Computed values

DFT-HSE06 gives the (11-20) surface of Ir3Ni (P-6m2) (8.1 Å film) (remark: doubtful: it includes the strain energy of another functional's geometry) a surface energy of 2.84 J/m2.

DFT-PBEsol predicts that the (110) surface of IrNiO4 (I41md) (6.6 Å film) (remark: doubtful) has a largest spin moment on one atom of 0.216 μB.

r2SCAN+D3(BJ) gives Te substituting for Se (3-fold site) in Bi10Se3 (R-3m) (1 in 12) a calculated gap between filled and empty levels of 0.000 eV.

DFT-HSE06 predicts that a (001)-oriented NaCdAs surface (No. 62) (16.0 Å film) has a calculated smallest direct gap of 0.402 eV.

OFR2 gives CrMoB2 (No. 38) (remark: doubtful: it includes the strain energy of another functional's geometry) an energy of mixing from CrB and MoB in the Cmcm structure of 32.58 meV/atom.

DFT-HSE06 gives a neutral potassium monovacancy (V_K) (site 1 of 2) in K2TlSbCl6 (No. 146) (30-atom cell, from the pure elements) (remark: doubtful: it includes the strain energy of another functional's geometry) a defect formation energy of 4.18 eV.

optB88-vdW predicts that a (001)-oriented Rb2MoO2S2 surface (No. 15) (8.4 Å film) has an ionization energy of 5.87 eV.

RS-DDH gives P substituting for S (site 1 of 3) in HfSnS3Se (Imm2) (1 in 12) a calculated gap between filled and empty levels of 0.000 eV.

r2SCAN+D3(BJ) gives a neutral I vacancy in Zr2IBr5 (Amm2) (32-atom cell) a mean outward shift of the defect site's first shell of neighbours of 0.282 Å and a largest shift of a host atom of 0.283 Å.

r2SCAN+SOC gives Pb substituting for Al in Sc4Cu2GaAl (R-3m) (1 in 4) a density of states within about 0.4 eV of the Fermi level of 0.619 states/eV per atom.

DFT-r2SCAN predicts that a neutral Se vacancy (site 2 of 2) in CsAg3Se2 (C2/m) (36-atom cell, from the pure elements) has a defect formation energy of 1.79 eV.

BLYP gives a gallium-for-zinc substitution (Ga_Zn) in Sr3ZnPtO6 (No. 167) (1 in 4) a net spin moment of the cell of 1 μB and a largest spin moment on one atom of 0.257 μB.